Simulation summary

[PW91] Ga2AlBi3 [I-4m2] (remark: doubtful): density of states within about 0.2 eV of the Fermi level = 0.060 states/eV per atom
[PBEsol] ordered Ta₀.₄Nb₀.₆C [P6̄m2, #187]: density of states within about 0.2 eV of the Fermi level = 0.795 states/eV per atom
[WC] ordered Sr₀.₅Ca₀.₅RuO₃ [Imm2, #44], -1% [100] uniaxial strain: density of states within about 0.2 eV of the Fermi level = 0.519 states/eV per atom, spin polarisation near the Fermi level = -29.31 %, largest spin moment on one atom = 1.212 μB
[WC] BiNb₂AsS₄ [P3̄m1, #164]: density of states within about 0.2 eV of the Fermi level = 0.295 states/eV per atom
[r2SCAN] IrPtGeSi [Pmn21]: density of states within about 0.2 eV of the Fermi level = 0.128 states/eV per atom
[PBEsol] BaSrCrBiSe6 [F-43m]: density of states within about 0.2 eV of the Fermi level = 0.870 states/eV per atom, spin polarisation near the Fermi level = 46.70 %, largest spin moment on one atom = 2.401 μB
[PBE] TaCd3 [Pm-3m], +0.5% biaxial strain in the (001) plane: density of states within about 0.2 eV of the Fermi level = 0.395 states/eV per atom, mean Fermi velocity = 5.031 10⁵ m/s, energy relative to the unstrained cell = 0.232 meV/atom, mean in-plane stress, positive in tension = 0.610 GPa
[rSCAN] LaCoInGa [Cmmm, #65]: density of states within about 0.2 eV of the Fermi level = 0.844 states/eV per atom
[PBE] Fe2RhNi5 [Pmmm]: density of states within about 0.2 eV of the Fermi level = 0.724 states/eV per atom, spin polarisation near the Fermi level = -43.70 %, largest spin moment on one atom = 2.952 μB
[PBE+U] NbTiO₄ [Cmmm, #65]: density of states within about 0.2 eV of the Fermi level = 0.483 states/eV per atom
[WC] LiAg₃ [I4/mmm, #139]: density of states within about 0.2 eV of the Fermi level = 0.293 states/eV per atom, mean Fermi velocity = 10.71 10⁵ m/s
[r2SCAN] IrCoCu₂Al₄ [Cmm2, #35]: density of states within about 0.2 eV of the Fermi level = 0.085 states/eV per atom
[PBE] SmPd2Ga2 [I4/mmm], -0.8% uniaxial strain along [100]: density of states within about 0.2 eV of the Fermi level = 1.979 states/eV per atom, spin polarisation near the Fermi level = 68.76 %, largest spin moment on one atom = 5.449 μB, energy relative to the unstrained cell = 0.140 meV/atom, uniaxial stress, positive in tension = -0.223 GPa
[optB88-vdW] SnSi₂Ge₃ [P3m1, #156], +1% isotropic strain within the (0001) plane: density of states within about 0.2 eV of the Fermi level = 0.036 states/eV per atom
[r2SCAN] NiPt [Pm3̄m, #221], P = 1.5 GPa: density of states within about 0.2 eV of the Fermi level = 1.501 states/eV per atom, mean Fermi velocity = 3.532 10⁵ m/s
[PBEsol] CsCl-type ruthenium monosilicide [Pm3̄m, #221]: density of states within about 0.2 eV of the Fermi level = 0.117 states/eV per atom, shear modulus (Hill average) = 117.7 GPa, Young's modulus (Hill average) = 309.3 GPa, energy relative to the P213 structure = -10.45 meV/atom, Poisson's ratio (Hill average) = 0.313, longitudinal speed of sound in a polycrystal = 7.074 km/s
[PBE] Ga₂AlN₂Sb [P3m1, #156]: density of states within about 0.2 eV of the Fermi level = 0.218 states/eV per atom, elastic constant C11 = 183.1 GPa, elastic constant C12 = 84.55 GPa, elastic constant C13 = 2.65 GPa, elastic constant C33 = 9.33 GPa, elastic constant C44 = -6.50 GPa
[r2SCAN] Ni3Ag3Sn2 [P-4m2]: density of states within about 0.2 eV of the Fermi level = 0.504 states/eV per atom
[LAK] MnFeB₂ [P2₁/m, #11]: density of states within about 0.2 eV of the Fermi level = 0.387 states/eV per atom, spin polarisation near the Fermi level = -3.26 %, largest spin moment on one atom = 2.393 μB
[PBE] HfTaSnS₆ [P3m1, #156], P = 1 GPa: density of states within about 0.2 eV of the Fermi level = 0.255 states/eV per atom
[revPBE] rock salt silicon carbide [Fm3̄m, #225]: density of states within about 0.2 eV of the Fermi level = 0.146 states/eV per atom
[PBEsol] ordered PdGe₀.₅Si₀.₅ [P2₁/m, #11], +4.5% shear, axes [001] and [100]: density of states within about 0.2 eV of the Fermi level = 0.289 states/eV per atom, energy relative to the unstrained cell = 9.078 meV/atom, shear stress = 4.288 GPa
[r2SCAN] Zr₂CN [R3̄m, #166]: density of states within about 0.2 eV of the Fermi level = 0.236 states/eV per atom, mean Fermi velocity = 8.647 10⁵ m/s
[vdW-DF2] WNb₂C₃ [P3̄m1, #164], +1% isotropic strain within the (0001) plane: density of states within about 0.2 eV of the Fermi level = 0.425 states/eV per atom
[PBE+D3(BJ)] WPBr [P6̄m2, #187]: density of states within about 0.2 eV of the Fermi level = 0.825 states/eV per atom
[PBE] ZrTi₂Si₂Ge [Cmmm, #65], -0.75% [100] uniaxial strain: density of states within about 0.2 eV of the Fermi level = 0.574 states/eV per atom, energy relative to the unstrained cell = 0.432 meV/atom, uniaxial stress, positive in tension = -1.038 GPa
[PBEsol+SOC] hexagonal tungsten carbide [P6̄m2, #187], -1% isotropic strain within the (0001) plane: density of states within about 0.2 eV of the Fermi level = 0.147 states/eV per atom
[PBE] RhIrO₄ [Cmmm, #65], P = 16 GPa: density of states within about 0.2 eV of the Fermi level = 0.501 states/eV per atom
[LDA] MoPt₅ [Cm, #8], +2% isotropic strain within the (001) plane: density of states within about 0.2 eV of the Fermi level = 0.945 states/eV per atom, energy relative to the unstrained cell = 11.32 meV/atom, mean in-plane stress, positive in tension = 5.973 GPa
[LDA] α-Ta2C [P-3m1], -0.5% biaxial strain in the (0001) plane (remark: doubtful: the k-mesh, or the interpolation on it, may be too coarse): density of states within about 0.2 eV of the Fermi level = 0.230 states/eV per atom, mean Fermi velocity = 3.951 10⁵ m/s
[LDA] YVSe4 [P3m1], on the lattice of BiVSe4: density of states within about 0.2 eV of the Fermi level = 1.079 states/eV per atom
[PBE] W₄Ag [Fmmm, #69], +2.4% isotropic strain within the (001) plane: density of states within about 0.2 eV of the Fermi level = 0.584 states/eV per atom, energy relative to the unstrained cell = 26.04 meV/atom, mean in-plane stress, positive in tension = 10.04 GPa